Calculated properties

Compound; Space group; Case; Theory; Remark; Midgap formation energy [eV]
devitrite (Na2Ca3Si6O16); -; Mg-on-Na substitution, site 2i at 0.1 0.37 0.02, in the growth that favours it most; r2SCAN with HSE06 band edges; further charges may be stable; -0.50
Ba3Ti2O7; Fmm2, #42; F-on-O substitution, site 8c at 0 0.19 0.51, in the growth that favours it most; r2SCAN with HSE06 band edges; further charges may be stable; -1.61
Cd2ZnTe2Se; Cmc21; F on Se's site, in the growth that favours it most; r2SCAN+rVV10 with HSE06 band edges; -; 1.18
scrutinyite-type SnO2; -; S-on-O substitution, in the growth that favours it most; r2SCAN with HSE06 band edges; further charges may be stable; 1.50
Ga2SiS; I-42d; Gd on Ga's site, in the growth that favours it most; r2SCAN with HSE06 band edges; further charges may be stable; 2.86
LaSb3O9; Cmcm, #63; La antisite on the Sb site, site 4a at 0 0 0, in the growth that favours it most; r2SCAN with HSE06 band edges; further charges may be stable; 4.06
diopside (CaMgSi2O6); -; Si vacancy, in the growth that favours it most; r2SCAN with HSE06 band edges; -; 4.15
ordered ZnSe0.75S0.25; R3m, #160; Ho-on-Zn substitution, site 3a at 0 0 0.74, in the growth that favours it most; r2SCAN with HSE06 band edges; -; 0.82
GaN; -; Si-on-Ga substitution, in the growth that favours it most; r2SCAN with HSE06 band edges; further charges may be stable; -0.54
InSe3; P1, #1; As-on-Se substitution, site 1a at 0.98 0.73 0.35, in the growth that favours it most; r2SCAN+rVV10 with HSE06 band edges; further charges may be stable; 0.25
Sn5W8O22; P63/m; S on O's site, site 2a at 0 0 0.25, in the growth that favours it most; r2SCAN with HSE06 band edges; -; 1.23
Li3BS3; Pnma, #62; Ce-on-Li substitution, site 8d at 0.17 0.51 0.6, in the growth that favours it most; r2SCAN with HSE06 band edges; -; 2.65